{"formula": "HfTe", "sg": "P4/nmm", "xc": "the bands' velocities (r²SCAN, with PBEsol's spin-orbit correction)", "r2SCAN plasma energy including any spin-orbit correction [eV]": 2.00}
{"formula": "NbTa3C", "sg": "C2/m", "xc": "the bands' velocities (r²SCAN, with PBEsol's spin-orbit correction)", "r2SCAN plasma energy including any spin-orbit correction [eV]": 4.90}
{"formula": "AlHf4P", "sg": "P4/mcc", "case": "spin-orbit: if heavy", "xc": "the bands' velocities (r²SCAN, with PBEsol's spin-orbit correction)", "r2SCAN plasma energy including any spin-orbit correction [eV]": 3.18}
{"formula": "NiHf6Te2", "sg": "P-62m", "xc": "the bands' velocities (r²SCAN, with PBEsol's spin-orbit correction)", "r2SCAN plasma energy including any spin-orbit correction [eV]": 2.95}
{"formula": "Hg2Sr3", "sg": "P4/mbm", "xc": "the bands' velocities (r²SCAN, with PBEsol's spin-orbit correction)", "r2SCAN plasma energy including any spin-orbit correction [eV]": 2.34}
{"formula": "W5Ta6Ti", "sg": "Immm", "xc": "the bands' velocities (r²SCAN, with PBEsol's spin-orbit correction)", "r2SCAN plasma energy including any spin-orbit correction [eV]": 5.52}
{"formula": "Bi5Th4Ca", "sg": "Immm", "xc": "the bands' velocities (r²SCAN, with PBEsol's spin-orbit correction)", "r2SCAN plasma energy including any spin-orbit correction [eV]": 3.05}
{"formula": "Ir3MoHf4", "sg": "Im-3m", "case": "spin-orbit: if heavy", "xc": "the bands' velocities (r²SCAN, with PBEsol's spin-orbit correction)", "r2SCAN plasma energy including any spin-orbit correction [eV]": 4.86}